Computed values

Calculations on the In_Ga-Cd_Ga associate in wurtzite gallium(III) nitride (charge 0, spin 1/2, about Cs symmetry, nucleus: Ga with 4 N at 1.93 to 1.95 Å, 1.94 Å from the atom with the most spin) with DFT-HSE06 (remark: the isotropic part lacks core polarization) yield an isotropic hyperfine parameter a(⁶⁹Ga) of -74.3 MHz and an anisotropic part (A∥ − a_iso)/2 of the ⁶⁹Ga hyperfine interaction of -0.85 MHz. With DD-PBE0 on HSE06 geometries, we obtain for the N_O-Cl_O associate in monoclinic gallium(III) oxide (charge +1, spin 1/2, on the O site with 3 Ga at a mean 1.91 Å and the O site with 3 Ga at a mean 1.87 Å, about C1 symmetry, nucleus: Ga with 1 N at 1.93 Å, 4 O at 1.93 to 2.12 Å and 1 Cl at 2.41 Å, 1.93 Å from the atom with the most spin) (remark: the isotropic part lacks core polarization) an isotropic hyperfine parameter a(⁶⁹Ga) of -128 MHz and an anisotropic part (A∥ − a_iso)/2 of the ⁶⁹Ga hyperfine interaction of 2.02 MHz.